Computed values

crystal  space group  case  method  remark  ionization energy [eV]  lab value
SrTe2 (strontium telluride)  I4/mcm  (100) surface plane, 6.9 Å thick  HSE06  -  5.67  -
CdIn4As4Se(11-20) surface  R3m  6.5 Å thick  r2SCAN  -  5.22  -
Cd3SSeTe(100) surface  Imm2  4.4 Å thick  HSE06@PBE  -  5.85  -
Cs2CuAuI6 (cesium copper gold iodide)  I4/mmm  (100) surface plane, 4.0 Å thick  r2SCAN  -  5.17  -
SrBiSe2F  P4/nmm  sheet, 1 layer  rVV10  -  5.46  -
CaAuSb (calcium gold antimonide)  P6_3mc  (11-20) surface plane, 4.6 Å thick  r2SCAN  doubtful  4.26  -
Hf2TiS4Se2  -  two-dimensional crystal  LDA  -  5.96  -
YHBrI  P6_3mc  two-dimensional crystal, 1 monolayer  HISS  doubtful  7.05  -
HgGa2Se2 (mercury gallium selenide)  -  thin film exposing the (010) face, ~9 Å slab cut parallel to the {11-20} planes of the hexagonal parent structure  LDA  -  5.08  -
InAlSe2 (indium aluminum selenide)  Cc  (010) surface plane, 13.0 Å thick  HSE06  -  5.28  -
BaCaAsF  -  thin film exposing the (101) face, slab thickness of about 8 Å, surface indexed in the ordered cell  PBEsol+D3  -  3.00  -
MgTiO3 (magnesium titanium oxide)  P-1  (100) surface plane, 10.0 Å thick  PBEsol  -  5.62  -
HgSe (mercury selenide)  Pmmn  (100) surface plane, 6.5 Å thick  HISS+SOC  -  6.24  HgSe (F-43m): ionisation energy 5.8 eV (photoelectric threshold)
In5P4As(11-20) surface  R-3m  3.9 Å thick  HSE06  -  4.78  -
TiSiC2(11-20) surface  R3m  7.9 Å thick  r2SCAN  doubtful: the cells may differ in a second way, such as a distortion that only some of them made, so their differences needn't come from the stated change  4.21  -
MoSeTe  -  two-dimensional crystal  HSE06  -  5.44  -
Sr3RuC4 (strontium ruthenium carbide)  C2/m  (010) surface plane, 3.7 Å thick  HSE06  -  2.16  -
Sc2CS(11-20) surface  P6_3/mmc  5.1 Å thick  rev-vdW-DF2  -  4.22  -
InSbSe3  -  two-dimensional crystal  r2SCAN  doubtful  5.50  -
CsRbCd2P2 (cesium rubidium cadmium phosphide)  P-3m1  (11-20) surface plane, 11.0 Å thick  HISS  -  4.05  -
intermetallic LiSrBi(100) surface  P4/nmm  9.6 Å thick  HSE06  -  3.48  -
CdHg4SSe4(100) surface  I-4m2  4.3 Å thick  PBEsol  -  5.41  -
In5NP4(11-20) surface  R3m  6.1 Å thick  PBEsol  -  5.12  -
Cs2SeCl6(110) surface  Fm-3m  10.9 Å thick  r2SCAN  -  6.94  -
BaCaSi (barium calcium silicide)  Pnma  (010) surface plane, 7.5 Å thick  r2SCAN  -  2.83  -
B4CO4  I-4  (110) surface, 16.1 Å film  r2SCAN  -  7.22  -
CuCdGaS3 (copper cadmium gallium sulfide)  Cm  (010) surface plane, 7.7 Å thick  WC  -  5.31  -
BeGeN2  Pna21  (100) surface, 5.1 Å film  HISS  -  6.73  -
GaAl3AsSb3  P3m1  (11-20) surface, 8.5 Å film  LDA  -  5.24  -
AgOF  -  thin film exposing the (010) face, thickness ≈ 10 Å, indices referred to the ordered cell, Au substituted for the outermost Ag  vdW-DF-cx  -  5.80  -
Lu2ZrO5 (lutetium zirconium oxide)  Cmcm  (001) surface plane, 16.1 Å thick  HISS+SOC  -  6.04  -
MgLuAlO4 (magnesium lutetium aluminum oxide)  R3m  (11-20) surface plane, 8.4 Å thick  HISS  -  7.01  -